Crystal, Symmetry, Case, Theory, Remark, Result
IrCuO₄, "I4₁md, no. 109", -, PET-OMat-S (machine-learned potential), -, elastic constant C44 47.73 GPa; Poisson's ratio (Hill average) 0.357; longitudinal speed of sound in a polycrystal 5.597 km/s; transverse speed of sound in a polycrystal 2.640 km/s; elastic Debye temperature 403.1 K
Zr3ScPt4Pd8, I4/mmm, -, PET-OMat-S (machine-learned potential), -, elastic constant C44 101.6 GPa; Poisson's ratio (Hill average) 0.296; longitudinal speed of sound in a polycrystal 4.821 km/s; transverse speed of sound in a polycrystal 2.594 km/s; elastic Debye temperature 340.1 K
SnGe9Si2, P-4m2, -, GFN1-xTB (tight binding), -, elastic constant C44 37.62 GPa; Poisson's ratio (Hill average) 0.303; Vickers hardness (empirical estimate) 4.721 GPa; longitudinal speed of sound in a polycrystal 4.862 km/s; transverse speed of sound in a polycrystal 2.585 km/s; elastic Debye temperature 296.1 K
Au₇Cu₂, "P3̄1m, no. 162", -, SevenNet-l3i5 (machine-learned potential), -, elastic constant C44 16.01 GPa; Poisson's ratio (Hill average) 0.441; longitudinal speed of sound in a polycrystal 3.058 km/s; transverse speed of sound in a polycrystal 0.996 km/s; elastic Debye temperature 131.4 K
Mn₄Co₂SnSi, "P4̄m2, no. 115", -, PET-OMat-S (machine-learned potential), -, elastic constant C44 125.4 GPa; Poisson's ratio (Hill average) 0.309; longitudinal speed of sound in a polycrystal 6.128 km/s; transverse speed of sound in a polycrystal 3.224 km/s; elastic Debye temperature 465.2 K
ScMn₂Ge₄, "I4/mmm, no. 139", -, MACE-MPA-0 (machine-learned potential), doubtful: the cell is unstable against strain in DFT, elastic constant C44 2.34 GPa; Poisson's ratio (Hill average) 0.403
Ti₂TaNbRu₂Al₁₀, "I4/mmm, no. 139", -, MACE-MPA-0 (machine-learned potential), doubtful: this method may have relaxed the cell to another structure than the given one, elastic constant C44 19.73 GPa
BaAl₂ZrO₆, "P4/mmm, no. 123", -, SevenNet-0 (machine-learned potential), -, elastic constant C44 97.94 GPa; Poisson's ratio (Hill average) 0.295; longitudinal speed of sound in a polycrystal 7.519 km/s; transverse speed of sound in a polycrystal 4.057 km/s; elastic Debye temperature 608.2 K
Mn₂C, "P6₃/mmc, no. 194", -, PET-OMat-S (machine-learned potential), -, elastic constant C44 189.5 GPa; Poisson's ratio (Hill average) 0.195; longitudinal speed of sound in a polycrystal 8.467 km/s; transverse speed of sound in a polycrystal 5.213 km/s; elastic Debye temperature 826.5 K
Ba₂Pb₂Sb₂O, "I4/mmm, no. 139", -, SevenNet-l3i5 (machine-learned potential), -, elastic constant C44 10.20 GPa; Poisson's ratio (Hill average) 0.350; longitudinal speed of sound in a polycrystal 2.767 km/s; transverse speed of sound in a polycrystal 1.328 km/s; elastic Debye temperature 140.3 K
Nb₈Re, "I4/mmm, no. 139", -, MACE-MPA-0 (machine-learned potential), -, elastic constant C44 8.52 GPa; Poisson's ratio (Hill average) 0.431; longitudinal speed of sound in a polycrystal 4.977 km/s; transverse speed of sound in a polycrystal 1.736 km/s; elastic Debye temperature 225.3 K
LaPtSn2Si, I4mm, -, PET-OMat-S (machine-learned potential), -, elastic constant C44 34.51 GPa; Poisson's ratio (Hill average) 0.333; longitudinal speed of sound in a polycrystal 3.867 km/s; transverse speed of sound in a polycrystal 1.938 km/s; elastic Debye temperature 226.6 K
IrNi₆, "R3̄m, no. 166", -, SevenNet-l3i5 (machine-learned potential), -, elastic constant C44 75.01 GPa; Poisson's ratio (Hill average) 0.323; longitudinal speed of sound in a polycrystal 5.606 km/s; transverse speed of sound in a polycrystal 2.868 km/s; elastic Debye temperature 422.6 K
GaAl₅As₄Sb₂, "P3m1, no. 156", -, MACE-MPA-0 (machine-learned potential), -, elastic constant C44 25.20 GPa; Poisson's ratio (Hill average) 0.312; Vickers hardness (empirical estimate) 4.344 GPa; longitudinal speed of sound in a polycrystal 5.093 km/s; transverse speed of sound in a polycrystal 2.662 km/s; elastic Debye temperature 301.3 K
CdHgZnSe₃, "P3m1, no. 156", -, DFT-LDA, -, elastic constant C44 10.48 GPa; Poisson's ratio (Hill average) 0.404; longitudinal speed of sound in a polycrystal 3.553 km/s; transverse speed of sound in a polycrystal 1.426 km/s; elastic Debye temperature 163.6 K
Ba₃CaSn₂O₉, "P3̄m1, no. 164", -, MACE-MPA-0 (machine-learned potential), -, elastic constant C44 58.46 GPa; Poisson's ratio (Hill average) 0.290; longitudinal speed of sound in a polycrystal 5.309 km/s; transverse speed of sound in a polycrystal 2.889 km/s; elastic Debye temperature 382.6 K
AuIn₂SnBi, "P3m1, no. 156", -, PET-OMat-S (machine-learned potential), -, elastic constant C44 13.24 GPa; Poisson's ratio (Hill average) 0.396; longitudinal speed of sound in a polycrystal 2.442 km/s; transverse speed of sound in a polycrystal 1.014 km/s; elastic Debye temperature 111.8 K
Ga2AsBi, I-42d, -, PET-OMAD-S (machine-learned potential), -, elastic constant C44 36.36 GPa; Poisson's ratio (Hill average) 0.268; longitudinal speed of sound in a polycrystal 3.612 km/s; transverse speed of sound in a polycrystal 2.033 km/s; elastic Debye temperature 225.1 K
LaNbP₂, "R3̄m, no. 166", -, PET-MAD-S 1.6 (machine-learned potential), -, elastic constant C44 85.88 GPa; Poisson's ratio (Hill average) 0.257; longitudinal speed of sound in a polycrystal 5.569 km/s; transverse speed of sound in a polycrystal 3.185 km/s; elastic Debye temperature 383.4 K
Na₄NpO₅, "I4/m, no. 87", -, SevenNet-0 (machine-learned potential), -, elastic constant C44 37.16 GPa; Poisson's ratio (Hill average) 0.236; longitudinal speed of sound in a polycrystal 4.177 km/s; transverse speed of sound in a polycrystal 2.455 km/s; elastic Debye temperature 338.6 K
HfFeRhIn, "F4̄3m, no. 216", -, DFT (PBEsol), -, elastic constant C44 105.0 GPa; Poisson's ratio (Hill average) 0.286; longitudinal speed of sound in a polycrystal 5.115 km/s; transverse speed of sound in a polycrystal 2.800 km/s; elastic Debye temperature 373.4 K
Mg₂HfSbO₆, "R3, no. 146", -, SevenNet-0 (machine-learned potential), -, elastic constant C44 65.75 GPa; Poisson's ratio (Hill average) 0.302; longitudinal speed of sound in a polycrystal 6.022 km/s; transverse speed of sound in a polycrystal 3.205 km/s; elastic Debye temperature 465.3 K
Pd₅Au, "P4/mmm, no. 123", -, PET-OMAD-S (machine-learned potential), -, elastic constant C44 64.28 GPa; Poisson's ratio (Hill average) 0.406; longitudinal speed of sound in a polycrystal 4.217 km/s; transverse speed of sound in a polycrystal 1.677 km/s; elastic Debye temperature 229.7 K
Mg₄Pt₂PdZn, "R3̄m, no. 166", -, PET-OMat-S (machine-learned potential), -, elastic constant C44 28.41 GPa; Poisson's ratio (Hill average) 0.359; longitudinal speed of sound in a polycrystal 3.969 km/s; transverse speed of sound in a polycrystal 1.862 km/s; elastic Debye temperature 245.9 K
Co₃Pd₂, "P4/mmm, no. 123", fixed Co₃Ni₂ cell, MACE-MPA-0 (machine-learned potential), -, elastic constant C44 213.7 GPa; Poisson's ratio (Hill average) 0.335; longitudinal speed of sound in a polycrystal 7.639 km/s; transverse speed of sound in a polycrystal 3.803 km/s; elastic Debye temperature 572.1 K
NbFeBC, "P4/nmm, no. 129", -, MACE-MPA-0 (machine-learned potential), -, elastic constant C44 71.93 GPa; Poisson's ratio (Hill average) 0.305; longitudinal speed of sound in a polycrystal 6.610 km/s; transverse speed of sound in a polycrystal 3.499 km/s; elastic Debye temperature 538.5 K
LiBa2CuO4, P4/mmm, on the lattice of LiSr2CuO4, MACE-MPA-0 (machine-learned potential), -, elastic constant C44 73.48 GPa; Poisson's ratio (Hill average) 0.304; longitudinal speed of sound in a polycrystal 5.927 km/s; transverse speed of sound in a polycrystal 3.146 km/s; elastic Debye temperature 437.7 K
ScMg₃AlO₆, "R3m, no. 160", -, MACE-MPA-0 (machine-learned potential), -, elastic constant C44 57.80 GPa; Poisson's ratio (Hill average) 0.322; longitudinal speed of sound in a polycrystal 8.424 km/s; transverse speed of sound in a polycrystal 4.315 km/s; elastic Debye temperature 635.7 K
Li3AcSb2, P-3m1, -, SevenNet-l3i5 (machine-learned potential), -, elastic constant C44 18.37 GPa; Poisson's ratio (Hill average) 0.317; longitudinal speed of sound in a polycrystal 3.336 km/s; transverse speed of sound in a polycrystal 1.728 km/s; elastic Debye temperature 197.2 K
USbTe, "P4/nmm, no. 129", -, MACE-MPA-0 (machine-learned potential), -, elastic constant C44 35.03 GPa; Poisson's ratio (Hill average) 0.273
Ru₈Ge, "I4/mmm, no. 139", -, PET-OMat-S (machine-learned potential), -, elastic constant C44 147.0 GPa; Poisson's ratio (Hill average) 0.304; longitudinal speed of sound in a polycrystal 5.983 km/s; transverse speed of sound in a polycrystal 3.175 km/s; elastic Debye temperature 438.7 K
Sc₃Pd₂Cu, "P3̄m1, no. 164", -, MACE-MPA-0 (machine-learned potential), -, elastic constant C44 34.27 GPa; Poisson's ratio (Hill average) 0.321; longitudinal speed of sound in a polycrystal 4.663 km/s; transverse speed of sound in a polycrystal 2.394 km/s; elastic Debye temperature 305.0 K